{"formula": "a-InGaZnO4", "case": "Ga atom (bonded to 5 O; to 4 O without the defect; 2.53 Å from the defect) (the lower in coupling of 2 such) at interstitial H (charge -1; as a hydroxyl; nearest metals Ga at 2.5 Å, Ga at 2.5 Å, Ga at 2.8 Å, Ga at 2.9 Å and In at 3.0 Å)", "xc": "HSE06 on r2SCAN geometries", "remark": "such values missed their lab check; a learned potential made the glass; metals trap two of the electrons, and in HSE06 such forms are almost never as stable as charge +1; includes a lasting rearrangement of the glass", "⁷¹Ga quadrupolar coupling constant C_Q [MHz]": 11.9}
{"formula": "a-Ga2O3", "case": "Ga atom (bonded to 4 O; 3.05 Å from the defect) at interstitial H (charge -1; as a hydroxyl; nearest metals Ga at 2.5 Å, Ga at 2.6 Å, Ga at 2.6 Å, Ga at 2.7 Å and Ga at 3.0 Å)", "xc": "r²SCAN", "remark": "such values missed their lab check; a learned potential made the glass; metals trap two of the electrons, and in HSE06 such forms are almost never as stable as charge +1", "⁷¹Ga quadrupolar coupling constant C_Q [MHz]": -16.9, "electric-field-gradient (EFG) asymmetry η": 0.22}
{"formula": "amorphous oxide with a metal composition of In:Ga:Zn = 1:3:2", "case": "Ga atom (bonded to 4 O; 2.50 Å from the defect) at interstitial H (charge -1; as a hydroxyl; nearest metals Ga at 2.4 Å, Ga at 2.5 Å, Ga at 2.5 Å, Ga at 2.7 Å and In at 3.3 Å)", "xc": "r²SCAN", "remark": "such values missed their lab check; a learned potential made the glass; it may ionize in a larger cell; metals trap two of the electrons, and in HSE06 such forms are almost never as stable as charge +1", "⁷¹Ga quadrupolar coupling constant C_Q [MHz]": 15.1, "electric-field-gradient (EFG) asymmetry η": 0.81}